Simulation summary

According to SCAN, monoclinic Ni4GeSi3 (#6) has a DOS near E_F (about ±0.2 eV) of 0.255 states/eV per atom.
According to DFT (PBEsol), LaSr4 (R-3m) has a DOS near E_F (about ±0.2 eV) of 1.463 states/eV per atom.